Computed values

N12 gives Zn$_{3}$CdSe$_{2}$Te$_{2}$ [R3m] (uniaxial strain ε = +2.25% along [11$\bar{2}$0]) an energy relative to the unstrained cell of 2.087 meV/atom and a uniaxial stress, positive in tension of 1.227 GPa.
PBEsol gives InSc$_{2}$N$_{3}$ [Immm] ((010) plane strained biaxially by -1.6%) an energy relative to the unstrained cell of 7.860 meV/atom and a mean in-plane stress, positive in tension of -6.807 GPa.
PBEsol predicts that TaBa$_{2}$RbO$_{5}$ [Immm] ((010) plane strained biaxially by +0.8%) has an energy relative to the unstrained cell of 1.427 meV/atom and a mean in-plane stress, positive in tension of 1.623 GPa.
PET-OMAD-S (machine-learned potential) gives AlSiP [P3m1] (uniaxial strain ε = -1.5% along [0001]) an energy relative to the unstrained cell of 2.001 meV/atom and a uniaxial stress, positive in tension of -2.100 GPa.
r2SCAN+D3(BJ)-ATM predicts that Al$_{2}$In$_{2}$N$_{3}$P [Cm] (uniaxial strain ε = +1.5% along [001]) has an energy relative to the unstrained cell of 1.786 meV/atom and a uniaxial stress, positive in tension of 2.498 GPa.
vdW-DF3-opt1 gives IrLaH$_{6}$ [R$\bar{3}$m] ((11$\bar{2}$0) plane strained biaxially by +2.4%, remaining dimensions unchanged) an energy relative to the unstrained cell of 5.502 meV/atom and a mean in-plane stress, positive in tension of 3.893 GPa.
rigid-ion Morse (force field) gives ZrGeO$_{4}$ [I4$_{1}$/a] ((001) plane strained biaxially by +1.5%, remaining dimensions unchanged) an energy relative to the unstrained cell of 9.778 meV/atom and a mean in-plane stress, positive in tension of 9.530 GPa.
r2SCAN predicts that SrTe [P6$_{3}$/mmc] (ε = +2.4% along [11$\bar{2}$0], all other strain components zero) has an energy relative to the unstrained cell of 3.595 meV/atom and a uniaxial stress, positive in tension of 1.299 GPa.